Simulation summary

Calculations on InPd₂Pu₂ (No. 127) with PET-OMat-S (machine-learned potential) (remark: not the ground state) yield an enthalpy of formation of -0.56 eV/atom.

Calculations on Cu₂AuPd₅ (No. 139) with r2SCAN yield an enthalpy of formation of -0.08 eV/atom.